First-principles data

When a Zn atom (bonded to 4 O; 3.68 Å from the defect) at an O vacancy holding two H (charge 0; as two H on metals; the missing O was bonded to 2 In and 1 Zn; nearest metals Zn at 1.8 Å, In at 1.9 Å, In at 2.4 Å, In at 3.1 Å and Zn at 3.6 Å) in amorphous indium zinc oxide with an atomic In:Zn ratio of 1:2 is calculated with HSE06 on r2SCAN geometries (remark: such values missed their lab check; a learned potential made the glass), the ⁶⁷Zn quadrupole coupling constant (C_Q) is 19.4 MHz.
We ran r2SCAN on a Zn atom (bonded to 5 O; 3.45 Å from the defect) at an O vacancy holding one H (charge +1; as H on metal; the missing O was bonded to 1 Ga and 3 Zn; nearest metals Ga at 1.7 Å, Zn at 2.0 Å, Zn at 2.3 Å, Zn at 2.4 Å and Zn at 3.4 Å) in amorphous gallium zinc oxide with an atomic Ga:Zn ratio of 1:5 (remark: such values missed their lab check; a learned potential made the glass) and found that its ⁶⁷Zn quadrupole coupling constant (C_Q) is -11.2 MHz and its η (EFG) is 0.57.